Calculated properties

HSE06 ΔSCF on r2SCAN+rVV10 geometries run on pristine monoclinic HfO₂(001), B atom (in BH4; bonded to 4 H, and to Hf of the surface) of reacted B2H6 (split into BH2 (on Hf and O) and BH4 (on Hf)), coverage = 0.95/nm2 (remark: its lab check passed, but had no case like this; the surface is metastable, as it has a lower form; other products may be lower) finished: B 1s binding energy (referenced to the vacuum level of the adsorbate-free surface, calibrated to one measured line) = 194.11 eV